Simulation summary

We ran PBE on a neutral vacancy on the silicon sublattice (VSi) (site 3 of 6) in Si3CGe2 (Cm) (36-atom cell, from the pure elements) and found that its defect formation enthalpy ΔHf is 1.26 eV.
We ran PBE on a neutral vacancy on the titanium sublattice (VTi) (site 2 of 2) in ZnTi4SiC2 (P-6m2) (32-atom cell, from the pure elements) and found that its defect formation enthalpy ΔHf is 4.48 eV.
We ran PET-OMat-S (machine-learned potential) on a neutral Mo vacancy (6-fold site) in Mo3B2 (P4/mbm) (30-atom cell, B-rich) and found that its defect formation enthalpy ΔHf is 2.07 eV.
We ran PBEsol on a neutral vacancy on the gallium sublattice (VGa) (site 5 of 5) in Ga5InN6 (Cm) (36-atom cell, from the pure elements) and found that its defect formation enthalpy ΔHf is 7.51 eV.
We ran PBE on a neutral titanium antisite on the aluminum site (TiAl) in AlCuTi2 (Pmmm) (32-atom cell, from the pure elements) (remark: doubtful: it includes the strain energy of another functional's geometry) and found that its defect formation enthalpy ΔHf is 1.23 eV.
When a neutral indium antisite on the antimony site (InSb) (site 2 of 2) in In2PSb (P3m1) (32-atom cell, from the pure elements) is calculated with PBE (remark: doubtful), the defect formation enthalpy ΔHf is 0.93 eV.
We ran PET-OMat-S (machine-learned potential) on a neutral vacancy on the selenium sublattice (VSe) (next to 3 Mg and 1 Zn) in Zn3MgS2Se2 (P3m1) (32-atom cell, from the pure elements) and found that its defect formation enthalpy ΔHf is 3.45 eV.
When a neutral niobium antisite on the tungsten site (NbW) (next to 3 S and 3 Se) in WNbS3Se (P1) (24-atom cell, from the pure elements) is calculated with PET-OMat-S (machine-learned potential) (remark: doubtful: it includes the strain energy of another functional's geometry), the defect formation enthalpy ΔHf is -0.42 eV.
We ran SevenNet-0 (machine-learned potential) on the neutral lutetium self-interstitial (Lu_{i}) in LuLa3O6 (Cm) (30-atom cell, from the pure elements) and found that its defect formation enthalpy ΔHf is 3.55 eV.
We ran PBE on a neutral Sr interstitial in SrMg2N2 (P-3m1) (30-atom cell, from the pure elements) and found that its defect formation enthalpy ΔHf is 7.19 eV.
When a neutral sulfur antisite on the molybdenum site (SMo) in MoTaS4 (P-6m2) (24-atom cell, from the pure elements) is calculated with SevenNet-l3i5 (machine-learned potential) (remark: doubtful: it includes the strain energy of another functional's geometry), the defect formation enthalpy ΔHf is 5.75 eV.
When a neutral vacancy on the antimony sublattice (VSb) in A15 Ti3Sb (32-atom cell, Ti-rich) is calculated with r2SCAN (remark: doubtful: it includes the strain energy of another functional's geometry), the defect formation enthalpy ΔHf is 3.10 eV.
We ran PBEsol on a neutral silicon antisite on the germanium site (SiGe) in GeSi9 (R3m) (40-atom cell, Ge-rich) and found that its defect formation enthalpy ΔHf is -0.06 eV.
We ran r2SCAN on a neutral vacancy on the iridium sublattice (VIr) (site 1 of 2) in Ir3RhO8 (P2/m) (24-atom cell, from the pure elements) (remark: doubtful: it includes the strain energy of another functional's geometry) and found that its defect formation enthalpy ΔHf is 4.59 eV.
When a neutral gallium antisite on the aluminum site (GaAl) (site 3 of 5) in Al5GaN6 (Cm) (36-atom cell, from the pure elements) is calculated with LDA (remark: doubtful: it includes the strain energy of another functional's geometry), the defect formation enthalpy ΔHf is 1.81 eV.
We ran r²SCAN+D3(BJ)-ATM on a neutral copper interstitial defect (Cu_{i}) in body-centered tetragonal ZnO (32-atom cell, from the pure elements) (remark: doubtful: it includes the strain energy of another functional's geometry) and found that its defect formation enthalpy ΔHf is 2.65 eV.
When a neutral vacancy on the titanium sublattice (VTi) in AlNbTiC (P-6m2) (under +0.5% of biaxial strain in the (0001) plane, 32-atom cell, from the pure elements) is calculated with PET-MAD-S 1.6 (machine-learned potential), the defect formation enthalpy ΔHf is 4.78 eV.
When a neutral Sc vacancy in ScBiO2Te (Fmm2) (under -2% of biaxial strain in the (110) plane (on the ordered crystal's own axes), 25-atom cell, from the pure elements) is calculated with MACE-MPA-0+D3(BJ) (machine-learned potential), the defect formation enthalpy ΔHf is 6.75 eV.
We ran PBEsol on a neutral Sb vacancy (site 5 of 7) in In8PSb7 (P1) (32-atom cell, from the pure elements) and found that its defect formation enthalpy ΔHf is 1.99 eV.
We ran WC on a neutral vacancy on the nitrogen sublattice (VN) (next to 4 Hf and 2 Ti) in TiHfN (Cmmm) (24-atom cell, from the pure elements) (remark: doubtful: it includes the strain energy of another functional's geometry) and found that its defect formation enthalpy ΔHf is 4.97 eV.
We ran LAK on a neutral Sb vacancy (next to 4 Al) in GaAl2Sb3 (P3m1) (24-atom cell, from the pure elements) (remark: doubtful: it includes the strain energy of another functional's geometry) and found that its defect formation enthalpy ΔHf is 3.69 eV.
We ran PET-OMat-S+D3(BJ) (machine-learned potential) on a neutral Cu interstitial in Cd2SnGeO6 (R3) (40-atom cell, from the pure elements) and found that its defect formation enthalpy ΔHf is 2.18 eV.
We ran r2SCAN on a neutral hydrogen interstitial defect (H_{i}) in IrO2 (P42/mnm) (24-atom cell, O-rich) (remark: doubtful: it includes the strain energy of another functional's geometry) and found that its defect formation enthalpy ΔHf is 0.16 eV.
When a neutral silicon antisite on the germanium site (SiGe) (next to 1 Ge, 1 Si and 2 Sn) in SnSi2Ge3 (Cm) (36-atom cell, from the pure elements) is calculated with PBEsol, the defect formation enthalpy ΔHf is 0.08 eV.
When a neutral vacancy on the silicon sublattice (VSi) (next to 3 C) in CSi3 (P3m1) (36-atom cell, Si-rich) is calculated with r²SCAN+D4 (remark: doubtful: it includes the strain energy of another functional's geometry), the defect formation enthalpy ΔHf is -0.28 eV.
We ran PET-OMat-S (machine-learned potential) on a neutral vacancy on the nitrogen sublattice (VN) (next to 3 Al and 3 Sc) in Al2InSc2N5 (R-3m) (40-atom cell, from the pure elements) and found that its defect formation enthalpy ΔHf is 3.97 eV.
We ran PBEsol on a neutral vacancy on the nitrogen sublattice (VN) (site 4 of 8) in ZnMg3Si4N8 (P1) (32-atom cell, from the pure elements) and found that its defect formation enthalpy ΔHf is 5.45 eV.
We ran MACE-MPA-0 (machine-learned potential) on the neutral oxygen self-interstitial (O_{i}) in SnHf2GeO8 (Immm) (36-atom cell, from the pure elements) and found that its defect formation enthalpy ΔHf is 1.66 eV.
When a neutral Mg interstitial in MgZnO2 (P3m1) (36-atom cell, from the pure elements) is calculated with MACE-MPA-0 (machine-learned potential), the defect formation enthalpy ΔHf is 1.16 eV.
When a neutral Se vacancy in PdSeS (P21/c) (24-atom cell, from the pure elements) is calculated with SevenNet-l3i5 (machine-learned potential) (remark: doubtful: it includes the strain energy of another functional's geometry), the defect formation enthalpy ΔHf is 0.74 eV.
When a neutral sulfur antisite on the selenium site (SSe) (next to 3 In) in Ga3InSe2S2 (P3m1) (32-atom cell, from the pure elements) is calculated with MACE-MPA-0+D3(BJ) (machine-learned potential), the defect formation enthalpy ΔHf is -0.37 eV.
When the neutral nitrogen self-interstitial (N_{i}) in rock salt HfN (Fm-3m) (32-atom cell, N-rich) is calculated with PBE+rVV10L (remark: doubtful: it includes the strain energy of another functional's geometry), the defect formation enthalpy ΔHf is 2.49 eV.